DFT results

ScRhAu2 (space group P4/mmm), W substituting for Sc, 1 in 8; r2SCAN; substitution energy: 5.13 eV